Simulation summary

With r²SCAN, we obtain for hexagonal LuO3Y [P6_3/mmc, #194] a mean Bader atomic volume of lutetium of 12.9 Å^3, a mean Bader atomic volume of yttrium of 12.9 Å^3 and a mean Bader atomic volume of oxygen of 15.8 Å^3.

Calculations on monoclinic O3PbTi [C2/c, #15] with r²SCAN yield a mean Bader effective charge QB of Pb of 1.38 e, a mean Bader effective charge QB of Ti of 2.31 e and a mean Bader effective charge QB of O of -1.23 e.

Calculations on Y5Bi4As [I4/mmm] with r2SCAN+rVV10 yield a ρλ product along the least favorable axis of 99.0 ×10⁻¹⁶ Ω m².

With r²SCAN, we obtain for LaYPd4Ga2 [P-6m2] a minimum palladium–gallium bond distance d_min of 2.63 Å, a minimum yttrium–palladium bond distance d_min of 2.91 Å and a minimum lanthanum–palladium bond distance d_min of 3.08 Å.

With r2SCAN shifted to the HSE06 gap+SOC, we obtain for monoclinic Bi2S4Sn [C2/m, #12] a RI at 589 nm (vibration direction 31° from a) of 3.89, a RI at 589 nm (along b) of 3.96 and a refractive index (589 nm, 58° from c) of 3.83.

Calculations on monoclinic C13H14Co [Pc, #7] with HSE06 yield a max abs(m) in Co atomic spheres of 0.91 μB.

With r2SCAN+rVV10, we obtain for orthorhombic RhSb2Sr [Cmcm, #63] a width of the energy range where the principal components of Re ε differ in sign of 0.00 eV and a ⟨ε2^inter⟩ (800–2500 nm) of 27.

With r²SCAN, we obtain for tetragonal CuGa2MnRh2Ti2 [P-4m2, #115] a shear modulus of elasticity of 88.5 GPa, a Young's modulus of 231 GPa, a Poisson coefficient of 0.30, a crystallographic density Dx of 8.63 g cm⁻³, a modulus of hydrostatic compression of 196 GPa and an AU of 0.37.